DFT results

When ordered Ba0.2Ca0.8Se (C2/m, monoclinic) is calculated with r²SCAN+rVV10, the electron mass (along b) is 0.36 m_e, the electron mass (at 2° from [10−1]) is 0.37 m_e and the electron mass (at 21° from [101]) is 0.56 m_e.
We ran DFT-r2SCAN on MgPd6Sb2 (P-62m, hexagonal) and found that its nearest neighbours (Pd–Sb) is 2.63 Å and its nearest neighbours (Mg–Pd) is 2.65 Å.